Computed values

NaOCN in Cm; r²SCAN; maximum longitudinal piezoelectric stress coefficient e: 0.27 C m⁻²; maximum thickness-extensional electromechanical coupling coefficient k_t²: 5.1 %